Calculated properties

## CH3CH(CH3)NCCH(ads) → CH3C(CH3)NCCH(ads) + H(ads) on CoSi(100) with mixed Co/Si termination
harmonic transition-state theory on rev-vdW-DF2 results
remark: this method missed its lab check on barriers
log10 of the forward rate constant in s⁻¹ (200 °C): 3.3
log10 of the forward rate constant in s⁻¹ (300 °C): 4.9
log10 of the forward rate constant in s⁻¹ (400 °C): 6.1
log10 of the backward rate constant in s⁻¹ (300 °C, per site at unit coverages): 9.4

## the reaction C2H5* → CH3* + CH2* on Mo(321)
harmonic transition-state theory on optB88-vdW//rev-vdW-DF2 results
remark: the same calculation in rev-vdW-DF2 missed its lab check on barriers
log10 of the forward rate constant in s⁻¹ (200 °C): -0.7
log10 of the forward rate constant in s⁻¹ (300 °C): 1.8
log10 of the forward rate constant in s⁻¹ (400 °C): 3.6
log10 of the backward rate constant in s⁻¹ (300 °C, per site at unit coverages): -1.7

## acac* → CH3CCHC(CH3)O* + O* reaction on aluminum/rhodium-terminated RhAl(110), acac: acetylacetonate
harmonic transition-state theory on rev-vdW-DF2 results
remark: this method missed its lab check on barriers
log10 of the forward rate constant in s⁻¹ (200 °C): 9.0
log10 of the forward rate constant in s⁻¹ (300 °C): 9.7
log10 of the forward rate constant in s⁻¹ (400 °C): 10.1
log10 of the backward rate constant in s⁻¹ (300 °C, per site at unit coverages): 7.6

## elementary step *Al(N(CH3)2) → *Al + *N(CH3)2 on the Al termination of Al3Ti(110)
harmonic transition-state theory on RPBE//rev-vdW-DF2 results
log10 of the forward rate constant in s⁻¹ (200 °C): 8.0
log10 of the forward rate constant in s⁻¹ (300 °C): 9.0
log10 of the forward rate constant in s⁻¹ (400 °C): 9.7
log10 of the backward rate constant in s⁻¹ (300 °C, per site at unit coverages): 7.2

## CH3C(C)(CH2)NH2_ads → CH3C(CH2)NH2_ads + C_ads on Mo2N(001) (β phase, Mo/N surface termination)
harmonic transition-state theory on rev-vdW-DF2 results
remark: this method missed its lab check on barriers
log10 of the forward rate constant in s⁻¹ (200 °C): 5.9
log10 of the forward rate constant in s⁻¹ (300 °C): 7.2
log10 of the forward rate constant in s⁻¹ (400 °C): 8.2
log10 of the backward rate constant in s⁻¹ (300 °C, per site at unit coverages): 1.7

## reaction 2 NH* → NH2* + N* on N/Ti-terminated TiN(100)
harmonic transition-state theory on rev-vdW-DF2 results
remark: this method missed its lab check on barriers
log10 of the forward rate constant in s⁻¹ (200 °C, per site at unit coverages): 1.9
log10 of the forward rate constant in s⁻¹ (300 °C, per site at unit coverages): 3.6
log10 of the forward rate constant in s⁻¹ (400 °C, per site at unit coverages): 4.9
log10 of the backward rate constant in s⁻¹ (300 °C, per site at unit coverages): 6.6

## the reaction SiBrI3* → SiBrI2* + I* on Si-terminated tetragonal WSi2(112)
harmonic transition-state theory on optB88-vdW//rev-vdW-DF2 results
remark: the same calculation in rev-vdW-DF2 missed its lab check on barriers; an adsorbate has partly split
log10 of the forward rate constant in s⁻¹ (200 °C): 11.3
log10 of the forward rate constant in s⁻¹ (300 °C): 11.4
log10 of the forward rate constant in s⁻¹ (400 °C): 11.5

## the reaction Al(C2H5)(acac)* → Al(C2H5)* + acac* on Al/Co-terminated CoAl(110), acac: acetylacetonate
harmonic transition-state theory on optB88-vdW//rev-vdW-DF2 results
remark: the same calculation in rev-vdW-DF2 missed its lab check on barriers; the program warned about an electronic state; the saddle has no imaginary mode on a rigid slab; DFT didn't follow the whole path
log10 of the forward rate constant in s⁻¹ (200 °C): 4.2
log10 of the forward rate constant in s⁻¹ (300 °C): 5.8
log10 of the forward rate constant in s⁻¹ (400 °C): 7.0